## SrCu3Sb2 in C2/m
DFT (r2SCAN) results
transport spin polarisation P_t (negative for minority spin): 0.00 %
ħω_p (minimum over directions): 1.92 eV
free-carrier plasma frequency along the direction where it is highest: 3.91 eV
ρλ figure of merit: 29.8 10⁻¹⁶ Ω m²
ρλ along the best axis: 20.0 10⁻¹⁶ Ω m²
highest ρλ among the transport axes: 67.2 10⁻¹⁶ Ω m²

## cubic Tm4Ir7Ge6 in Im-3m, #229
DFT (r2SCAN) results
transport spin polarisation P_t (negative for minority spin): 0.00 %
ħω_p (minimum over directions): 2.63 eV
free-carrier plasma frequency along the direction where it is highest: 2.63 eV
ρλ figure of merit: 29.6 10⁻¹⁶ Ω m²
ρλ along the best axis: 29.6 10⁻¹⁶ Ω m²
highest ρλ among the transport axes: 29.6 10⁻¹⁶ Ω m²

## tetragonal Sc5Rh4Ag in P4/mmm, #123
DFT (r2SCAN) results
transport spin polarisation P_t (negative for minority spin): 0.00 %
ħω_p (minimum over directions): 4.09 eV
free-carrier plasma frequency along the direction where it is highest: 4.32 eV
ρλ figure of merit: 16.8 10⁻¹⁶ Ω m²
ρλ along the best axis: 16.7 10⁻¹⁶ Ω m²
highest ρλ among the transport axes: 16.8 10⁻¹⁶ Ω m²

## rhombohedral LaAl3Ge3 in R-3, #148
DFT (r2SCAN) results
transport spin polarisation P_t (negative for minority spin): 0.00 %
ħω_p (minimum over directions): 0.36 eV
free-carrier plasma frequency along the direction where it is highest: 0.54 eV
ρλ figure of merit: 544.9 10⁻¹⁶ Ω m²
ρλ along the best axis: 455.4 10⁻¹⁶ Ω m²
highest ρλ among the transport axes: 897.3 10⁻¹⁶ Ω m²

## G-phase Sc6Co16Si7
DFT (r2SCAN) results
transport spin polarisation P_t (negative for minority spin): 0.00 %
ħω_p (minimum over directions): 1.44 eV
free-carrier plasma frequency along the direction where it is highest: 1.44 eV
ρλ figure of merit: 31.9 10⁻¹⁶ Ω m²
ρλ along the best axis: 31.9 10⁻¹⁶ Ω m²
highest ρλ among the transport axes: 31.9 10⁻¹⁶ Ω m²

## YCu2Si2 in I4/mmm
DFT (r2SCAN) results
transport spin polarisation P_t (negative for minority spin): 0.00 %
ħω_p (minimum over directions): 4.89 eV
free-carrier plasma frequency along the direction where it is highest: 5.02 eV
ρλ figure of merit: 16.2 10⁻¹⁶ Ω m²
ρλ along the best axis: 14.6 10⁻¹⁶ Ω m²
highest ρλ among the transport axes: 17.2 10⁻¹⁶ Ω m²

## orthorhombic CaIrCu in Imma, #74
DFT (r2SCAN) results
transport spin polarisation P_t (negative for minority spin): 5 %
ħω_p (minimum over directions): 3.03 eV
free-carrier plasma frequency along the direction where it is highest: 5.59 eV
ρλ figure of merit: 13.9 10⁻¹⁶ Ω m²
ρλ along the best axis: 8.7 10⁻¹⁶ Ω m²
highest ρλ among the transport axes: 21.9 10⁻¹⁶ Ω m²

## MnRh6Zn5 in Cmmm
DFT (r2SCAN) results
transport spin polarisation P_t (negative for minority spin): 0.00 %
ħω_p (minimum over directions): 3.22 eV
free-carrier plasma frequency along the direction where it is highest: 4.14 eV
ρλ figure of merit: 14.9 10⁻¹⁶ Ω m²
ρλ along the best axis: 11.2 10⁻¹⁶ Ω m²
highest ρλ among the transport axes: 18.4 10⁻¹⁶ Ω m²

## orthorhombic HfTi2C3 in Immm, #71
DFT (r2SCAN) results
transport spin polarisation P_t (negative for minority spin): 0.00 %

## orthorhombic Ag5Al4 in Cmcm, #63
DFT (r2SCAN) results
transport spin polarisation P_t (negative for minority spin): 0.00 %
ħω_p (minimum over directions): 3.90 eV
free-carrier plasma frequency along the direction where it is highest: 5.73 eV
ρλ figure of merit: 20.0 10⁻¹⁶ Ω m²
ρλ along the best axis: 13.2 10⁻¹⁶ Ω m²
highest ρλ among the transport axes: 28.5 10⁻¹⁶ Ω m²

## MgCu2-type TmAl2
DFT (r2SCAN) results
transport spin polarisation P_t (negative for minority spin): 0.00 %
ħω_p (minimum over directions): 4.00 eV
free-carrier plasma frequency along the direction where it is highest: 4.00 eV
ρλ figure of merit: 15.2 10⁻¹⁶ Ω m²
ρλ along the best axis: 15.2 10⁻¹⁶ Ω m²
highest ρλ among the transport axes: 15.2 10⁻¹⁶ Ω m²

## rhombohedral TiW8 in R-3, #148
DFT (r2SCAN) results
transport spin polarisation P_t (negative for minority spin): 0.00 %
ħω_p (minimum over directions): 5.98 eV
free-carrier plasma frequency along the direction where it is highest: 6.05 eV
ρλ figure of merit: 10.7 10⁻¹⁶ Ω m²
ρλ along the best axis: 10.5 10⁻¹⁶ Ω m²
highest ρλ among the transport axes: 11.1 10⁻¹⁶ Ω m²

## cubic Rh2MnGa in Fm-3m, #225
DFT (r2SCAN) results
transport spin polarisation P_t (negative for minority spin): 0.00 %
ħω_p (minimum over directions): 3.60 eV
free-carrier plasma frequency along the direction where it is highest: 3.60 eV
ρλ figure of merit: 19.2 10⁻¹⁶ Ω m²
ρλ along the best axis: 19.2 10⁻¹⁶ Ω m²
highest ρλ among the transport axes: 19.2 10⁻¹⁶ Ω m²

## orthorhombic TaRhAl in Pnma, #62
DFT (r2SCAN) results
transport spin polarisation P_t (negative for minority spin): 0.00 %
ħω_p (minimum over directions): 2.74 eV
free-carrier plasma frequency along the direction where it is highest: 3.06 eV
ρλ figure of merit: 17.7 10⁻¹⁶ Ω m²
ρλ along the best axis: 15.5 10⁻¹⁶ Ω m²
highest ρλ among the transport axes: 20.5 10⁻¹⁶ Ω m²

## rhombohedral Sc3Ni2 in R-3, #148
DFT (r2SCAN) results
transport spin polarisation P_t (negative for minority spin): 0.00 %
ħω_p (minimum over directions): 1.61 eV
free-carrier plasma frequency along the direction where it is highest: 1.98 eV
ρλ figure of merit: 22.7 10⁻¹⁶ Ω m²
ρλ along the best axis: 17.8 10⁻¹⁶ Ω m²
highest ρλ among the transport axes: 26.3 10⁻¹⁶ Ω m²

## hexagonal TiCu3Al2 in P63/mmc, #194
DFT (r2SCAN) results
transport spin polarisation P_t (negative for minority spin): 0.00 %
ħω_p (minimum over directions): 3.06 eV
free-carrier plasma frequency along the direction where it is highest: 3.71 eV
ρλ figure of merit: 15.2 10⁻¹⁶ Ω m²
ρλ along the best axis: 13.9 10⁻¹⁶ Ω m²
highest ρλ among the transport axes: 18.7 10⁻¹⁶ Ω m²